Simulation summary

DFT-LDA predicts that a freestanding sheet of HfTaSe4 (space group P2/m, no. 10) (2-layer stack) has a theoretical band-gap energy of 0.00 eV.

r²SCAN+D3(BJ) predicts that neutral interstitial S (S_i) in molybdenum sulfide selenide (MoSeS) (space group P-3m1, no. 164) (36 atoms/cell) has a greatest distance moved by any host atom of 1.508 Å.

WC gives the (11-20) surface of cadmium germanium nitride (CdGeN2) (space group P3m1, no. 156) (8.2 Å thick) a valence band maximum below the vacuum level of 4.97 eV.

DFT (PBE) predicts that the (001) surface of FeCo (space group Imma, no. 74) (4.0 Å thick) has a vacuum work function of 4.75 eV.

DFT-LDA predicts that a freestanding sheet of ZrHf2Se6 (space group P-31m, no. 162) (2-layer stack) has an electron affinity (EA) of 5.42 eV.

PBE0@PBE predicts that the (11-20) surface of hexagonal diamond silicon (space group P63/mmc, no. 194) (3.8 Å layer with hydrogen surface passivation) has a theoretical smallest valence-to-conduction band gap at the same k-point of 4.633 eV. Experimentally, bulk Si (phase not stated) has a smallest direct gap of 3.4 eV (4.2 K, at the Γ point).

DFT (PBEsol) gives Co substituting for Cr in CrF3 (space group R-3c) (1 in 8) (remark: doubtful) a substitution energy E_sub of 3.47 eV.

PBE+D3(BJ) predicts that a freestanding sheet of Zr3Hf2S10 (space group C2/m, no. 12) (2-layer stack) has a valence band maximum below the vacuum level of 6.35 eV.

DFT (PBE) gives a (110) film of CdTe (about 9 Å thick, with S for the outermost Te) an electron affinity (EA) of 4.46 eV.

DFT (PBEsol) gives a (001)-oriented slab of Al2CuMg (t ≈ 14 Å, outermost Al atoms replaced with Ti) a magnetic moment per atom of 0.16 Bohr magnetons per atom.

PET-MAD-S 1.6+D3(BJ) (machine-learned potential) gives Sb at the Te position (Sb_Te) in Mo2SSe2Te (space group P3m1, no. 156) (+1.6% (0001) epitaxial strain, dopant fraction 1/4) a substitution energy E_sub of 0.59 eV.

HSE06@PBE gives a freestanding sheet of Pt2HfSSe5 (space group Cm, no. 8) (1-layer) a theoretical smallest valence-to-conduction band gap at the same k-point of 1.730 eV.

PBE0@PBE predicts that the (10-10) surface of wurtzite gallium arsenide (17.5 Å thick) has an electron affinity (EA) of 3.68 eV. In experiments on GaAs (F-43m), the electron affinity is 4.07 eV (300 K).

PBE0@PBE gives wurtzite gallium nitride (space group P63mc, no. 186) a theoretical smallest valence-to-conduction band gap at the same k-point of 3.554 eV. Experiment gives it a band gap of 3.5 eV (wurtzite, 300 K).

DFT (PBEsol) gives the (100) surface of Sn8AuPt (space group C222, no. 21) (9.7 Å thick) (remark: doubtful: the cells may differ in a second way, such as a distortion that only some of them made, so their differences needn't come from the stated change) a vacuum work function of 4.32 eV.

DFT-LDA predicts that Y2GaScN4 (space group Pm, no. 6) has an effective mass of electrons of 0.42 m_0.